Relaxed structures from a DFT study of the ligand transfer O* + TiF4 → O-TiF3* + F*, which hands F to a top Mg atom (originally bonded to 5 O) on bare MgO(100)

They can include metastable forms and reference structures, such as a clean host or a free molecule. Learned potentials proposed many of the starting structures, and made any amorphous part.

A slab (F4Mg48O48Ti), relaxed in r2SCAN+rVV10 with the first 32 atoms held:
101
Lattice="11.8655 0 0 0 11.8655 0 0 0 20" pbc="T T F"
O 1.464 1.476 6
O 4.431 1.476 6
O 7.397 1.476 6
O 10.364 1.476 6
Mg 2.948 2.96 6.04
Mg 5.915 2.96 6.04
Mg 8.881 2.96 6.04
Mg 11.847 2.96 6.04
O 1.464 4.442 6
O 4.431 4.442 6
O 7.397 4.442 6
O 10.364 4.442 6
Mg 2.948 5.926 6.04
Mg 5.915 5.926 6.04
Mg 8.881 5.926 6.04
Mg 11.847 5.926 6.04
O 1.464 7.408 6
O 4.431 7.408 6
O 7.397 7.408 6
O 10.364 7.408 6
Mg 2.948 8.892 6.04
Mg 5.915 8.892 6.04
Mg 8.881 8.892 6.04
Mg 11.847 8.892 6.04
O 1.464 10.375 6
O 4.431 10.375 6
O 7.397 10.375 6
O 10.364 10.375 6
Mg 2.948 11.859 6.04
Mg 5.915 11.859 6.04
Mg 8.881 11.859 6.04
Mg 11.847 11.859 6.04
Mg 1.471 1.476 8.141
Mg 4.431 1.476 8.079
Mg 7.391 1.476 8.141
Mg 10.364 1.476 8.109
O 8.881 2.962 8.114
O 11.847 2.962 8.114
Mg 4.431 4.436 8.141
Mg 10.364 4.446 8.115
Mg 1.457 4.45 8.114
Mg 7.405 4.451 8.114
O 2.945 5.926 8.114
O 5.917 5.926 8.114
O 8.885 5.93 8.11
O 11.843 5.93 8.11
Mg 1.461 7.409 8.115
Mg 4.431 7.409 8.11
Mg 7.401 7.409 8.115
Mg 10.364 7.409 8.109
O 2.945 8.892 8.114
O 5.917 8.892 8.114
O 8.885 8.888 8.11
O 11.843 8.888 8.11
Mg 1.457 10.367 8.114
Mg 4.431 10.381 8.141
Mg 7.405 10.367 8.114
Mg 10.364 10.372 8.115
O 8.881 11.855 8.114
O 11.847 11.855 8.114
O 2.962 0.007 8.161
O 5.901 0.007 8.161
O 2.962 2.945 8.161
O 5.9 2.945 8.161
O 1.457 1.476 10.213
O 7.406 1.476 10.213
O 10.364 1.476 10.228
Mg 8.901 2.96 10.195
Mg 11.826 2.96 10.195
O 10.364 4.443 10.23
O 1.424 4.483 10.218
O 4.431 4.451 10.213
O 7.438 4.483 10.218
Mg 2.947 5.947 10.195
Mg 5.915 5.946 10.195
Mg 8.889 5.934 10.195
Mg 11.839 5.934 10.195
O 1.464 7.409 10.23
O 4.431 7.409 10.228
O 7.398 7.409 10.23
O 10.364 7.409 10.232
Mg 2.948 8.871 10.195
Mg 5.915 8.871 10.195
Mg 8.889 8.883 10.195
Mg 11.839 8.884 10.195
O 1.424 10.335 10.218
O 7.438 10.335 10.218
O 4.431 10.367 10.213
O 10.364 10.375 10.23
Mg 8.901 11.858 10.195
Mg 11.826 11.858 10.194
Mg 2.823 3.084 10.298
Mg 6.039 3.084 10.295
Mg 2.823 11.733 10.297
Mg 6.039 11.734 10.296
O 4.432 1.476 10.434
Ti 4.432 1.476 12.192
F 3.122 0.168 12.374
F 5.741 0.168 12.375
F 3.123 2.786 12.372
F 5.74 2.785 12.376

A slab (F4Mg48O48Ti), relaxed in r2SCAN+rVV10 with the first 32 atoms held:
101
Lattice="11.8655 0 0 0 11.8655 0 0 0 20" pbc="T T F"
O 1.464 1.476 6
O 4.431 1.476 6
O 7.397 1.476 6
O 10.364 1.476 6
Mg 2.948 2.96 6.04
Mg 5.915 2.96 6.04
Mg 8.881 2.96 6.04
Mg 11.847 2.96 6.04
O 1.464 4.442 6
O 4.431 4.442 6
O 7.397 4.442 6
O 10.364 4.442 6
Mg 2.948 5.926 6.04
Mg 5.915 5.926 6.04
Mg 8.881 5.926 6.04
Mg 11.847 5.926 6.04
O 1.464 7.408 6
O 4.431 7.408 6
O 7.397 7.408 6
O 10.364 7.408 6
Mg 2.948 8.892 6.04
Mg 5.915 8.892 6.04
Mg 8.881 8.892 6.04
Mg 11.847 8.892 6.04
O 1.464 10.375 6
O 4.431 10.375 6
O 7.397 10.375 6
O 10.364 10.375 6
Mg 2.948 11.859 6.04
Mg 5.915 11.859 6.04
Mg 8.881 11.859 6.04
Mg 11.847 11.859 6.04
Mg 1.465 1.476 8.109
Mg 4.438 1.476 8.141
Mg 7.397 1.476 8.08
Mg 10.357 1.476 8.141
O 2.948 2.962 8.113
O 11.847 2.962 8.113
Mg 1.465 4.446 8.115
Mg 7.398 4.436 8.141
Mg 4.423 4.45 8.114
Mg 10.372 4.45 8.114
O 2.944 5.93 8.11
O 5.911 5.926 8.113
O 8.884 5.926 8.113
O 11.851 5.93 8.11
Mg 1.465 7.409 8.109
Mg 4.428 7.409 8.115
Mg 7.397 7.409 8.109
Mg 10.367 7.409 8.115
O 2.943 8.888 8.11
O 5.911 8.891 8.113
O 8.884 8.892 8.113
O 11.851 8.888 8.11
Mg 1.465 10.372 8.115
Mg 4.423 10.367 8.114
Mg 7.397 10.382 8.142
Mg 10.372 10.367 8.114
O 2.948 11.855 8.113
O 11.847 11.855 8.113
O 5.928 0.006 8.16
O 8.867 0.006 8.161
O 5.928 2.946 8.16
O 8.867 2.946 8.16
O 1.465 1.476 10.228
O 4.422 1.476 10.213
O 10.373 1.476 10.212
Mg 0.002 2.96 10.195
Mg 2.927 2.959 10.195
O 1.465 4.443 10.23
O 4.391 4.483 10.218
O 7.398 4.451 10.213
O 10.404 4.483 10.218
Mg 2.94 5.933 10.195
Mg 5.914 5.946 10.195
Mg 8.881 5.946 10.195
Mg 11.855 5.933 10.195
O 1.465 7.409 10.232
O 4.431 7.409 10.23
O 7.397 7.409 10.228
O 10.364 7.409 10.23
Mg 2.94 8.884 10.195
Mg 5.914 8.871 10.195
Mg 8.881 8.872 10.195
Mg 11.855 8.884 10.195
O 4.391 10.335 10.217
O 10.404 10.335 10.217
O 1.465 10.375 10.23
O 7.397 10.366 10.212
Mg 0.002 11.858 10.195
Mg 2.927 11.858 10.195
Mg 5.79 3.084 10.298
Mg 9.005 3.084 10.298
Mg 5.79 11.734 10.298
Mg 9.005 11.734 10.296
O 7.398 1.476 10.434
Ti 7.398 1.475 12.193
F 6.088 0.167 12.374
F 8.708 0.167 12.374
F 6.089 2.786 12.374
F 8.707 2.785 12.374

A slab (F4Mg48O48Ti), relaxed in r2SCAN+rVV10 with the first 32 atoms held:
101
Lattice="11.8655 0 0 0 11.8655 0 0 0 20" pbc="T T F"
O 1.464 1.476 6
O 4.431 1.476 6
O 7.397 1.476 6
O 10.364 1.476 6
Mg 2.948 2.96 6.04
Mg 5.915 2.96 6.04
Mg 8.881 2.96 6.04
Mg 11.847 2.96 6.04
O 1.464 4.442 6
O 4.431 4.442 6
O 7.397 4.442 6
O 10.364 4.442 6
Mg 2.948 5.926 6.04
Mg 5.915 5.926 6.04
Mg 8.881 5.926 6.04
Mg 11.847 5.926 6.04
O 1.464 7.408 6
O 4.431 7.408 6
O 7.397 7.408 6
O 10.364 7.408 6
Mg 2.948 8.892 6.04
Mg 5.915 8.892 6.04
Mg 8.881 8.892 6.04
Mg 11.847 8.892 6.04
O 1.464 10.375 6
O 4.431 10.375 6
O 7.397 10.375 6
O 10.364 10.375 6
Mg 2.948 11.859 6.04
Mg 5.915 11.859 6.04
Mg 8.881 11.859 6.04
Mg 11.847 11.859 6.04
Mg 4.448 4.423 8.015
Mg 1.455 1.46 8.105
Mg 4.461 1.465 8.134
Mg 7.385 1.462 8.116
Mg 10.357 1.471 8.112
O 2.956 3 8.136
O 5.885 2.987 8.145
O 8.892 2.976 8.103
O 11.855 2.964 8.116
Mg 1.463 4.443 8.128
Mg 10.358 4.441 8.108
O 8.871 5.925 8.13
O 11.853 5.928 8.12
Mg 1.451 7.428 8.113
Mg 7.411 7.426 8.121
Mg 10.357 7.417 8.12
O 2.955 8.88 8.134
O 5.912 8.881 8.14
O 8.88 8.896 8.119
O 11.844 8.894 8.109
Mg 1.465 10.377 8.114
Mg 4.455 10.401 8.142
Mg 7.382 10.407 8.146
Mg 10.359 10.378 8.106
O 2.934 11.848 8.105
O 8.9 11.843 8.096
O 5.914 11.855 8.104
O 11.848 11.856 8.109
Mg 7.378 4.411 8.166
O 2.974 5.898 8.178
O 5.89 5.899 8.186
Mg 4.436 7.404 8.156
O 4.335 1.487 10.126
O 7.519 1.454 10.099
O 1.427 1.459 10.225
O 10.387 1.478 10.223
Mg 2.857 2.843 10.187
Mg 8.899 2.94 10.181
Mg 11.827 2.95 10.193
O 1.49 4.44 10.243
O 10.37 4.446 10.232
Mg 8.907 5.927 10.21
Mg 11.814 5.935 10.197
O 7.439 7.447 10.232
O 10.364 7.411 10.237
O 1.418 7.451 10.217
Mg 2.94 8.925 10.214
Mg 5.93 8.941 10.22
Mg 8.889 8.914 10.208
Mg 11.834 8.911 10.194
O 1.461 10.379 10.23
O 10.37 10.377 10.228
Mg 2.95 11.846 10.187
Mg 8.893 11.86 10.183
Mg 11.84 11.856 10.193
O 7.37 4.43 10.285
Mg 2.794 6.049 10.26
Mg 6.07 6.032 10.278
O 4.432 7.339 10.276
O 4.428 10.366 10.279
O 7.403 10.385 10.275
Mg 5.928 0.072 10.517
Mg 6.025 2.704 10.518
O 4.386 4.309 10.905
F 5.949 1.488 12.091
Ti 4.371 4.914 12.543
F 2.92 5.974 12.48
F 5.895 5.867 12.561
F 4.172 3.669 13.762

A slab (F4Mg48O48Ti), relaxed in r2SCAN+rVV10 with the first 32 atoms held:
101
Lattice="11.8655 0 0 0 11.8655 0 0 0 20" pbc="T T F"
O 1.464 1.476 6
O 4.431 1.476 6
O 7.397 1.476 6
O 10.364 1.476 6
Mg 2.948 2.96 6.04
Mg 5.915 2.96 6.04
Mg 8.881 2.96 6.04
Mg 11.847 2.96 6.04
O 1.464 4.442 6
O 4.431 4.442 6
O 7.397 4.442 6
O 10.364 4.442 6
Mg 2.948 5.926 6.04
Mg 5.915 5.926 6.04
Mg 8.881 5.926 6.04
Mg 11.847 5.926 6.04
O 1.464 7.408 6
O 4.431 7.408 6
O 7.397 7.408 6
O 10.364 7.408 6
Mg 2.948 8.892 6.04
Mg 5.915 8.892 6.04
Mg 8.881 8.892 6.04
Mg 11.847 8.892 6.04
O 1.464 10.375 6
O 4.431 10.375 6
O 7.397 10.375 6
O 10.364 10.375 6
Mg 2.948 11.859 6.04
Mg 5.915 11.859 6.04
Mg 8.881 11.859 6.04
Mg 11.847 11.859 6.04
Mg 4.431 7.395 8.008
Mg 1.47 1.481 8.125
Mg 4.456 1.506 8.14
Mg 7.379 1.5 8.145
Mg 10.358 1.474 8.113
O 2.947 2.973 8.129
O 5.912 2.971 8.098
O 8.894 2.95 8.107
O 11.844 2.952 8.106
Mg 1.453 4.42 8.111
Mg 7.398 4.397 8.129
Mg 10.358 4.43 8.117
O 8.882 5.931 8.114
O 11.851 5.929 8.118
Mg 1.458 7.408 8.129
Mg 7.401 7.401 8.133
Mg 10.36 7.406 8.112
O 8.875 8.892 8.119
O 11.853 8.893 8.12
Mg 1.452 10.394 8.114
Mg 4.432 10.392 8.132
Mg 7.41 10.398 8.116
Mg 10.361 10.382 8.118
O 2.942 11.845 8.117
O 5.914 11.843 8.122
O 8.886 11.852 8.112
O 11.847 11.855 8.115
Mg 4.454 4.429 8.172
O 2.959 5.963 8.155
O 5.894 5.96 8.163
O 2.976 8.865 8.161
O 5.88 8.865 8.158
Mg 2.948 0.027 10.203
Mg 5.919 0.041 10.22
Mg 8.884 0.004 10.205
Mg 11.839 0.005 10.203
O 7.424 1.447 10.219
O 1.461 1.473 10.234
O 4.409 1.456 10.202
O 10.372 1.47 10.229
Mg 2.973 2.944 10.239
Mg 8.878 2.941 10.213
Mg 11.837 2.944 10.197
O 1.41 4.404 10.206
O 7.481 4.42 10.188
O 10.374 4.438 10.226
O 4.395 4.578 10.242
Mg 2.778 5.806 10.237
Mg 8.91 5.903 10.198
Mg 11.811 5.908 10.198
O 1.481 7.422 10.236
O 7.369 7.424 10.228
O 10.363 7.407 10.233
Mg 8.894 8.895 10.199
Mg 11.824 8.897 10.199
Mg 2.859 8.994 10.217
Mg 6.002 8.992 10.213
O 4.429 10.344 10.244
O 1.444 10.393 10.238
O 7.417 10.387 10.235
O 10.365 10.37 10.234
Mg 6.084 5.769 10.253
Mg 5.936 2.916 10.615
O 4.404 7.515 10.847
F 5.742 3.051 12.43
F 2.887 5.879 12.442
F 6.026 6.001 12.414
Ti 4.432 6.799 12.453
F 4.394 8.098 13.639
